DFT results

At the SCC-DFTB (tight binding) level, hexagonal diamond Si in P6₃/mmc ((0001) biaxial strain, ε = -1.5%) shows a softest optical mode frequency at q = 0 (negative if unstable) of 124.5 cm-1.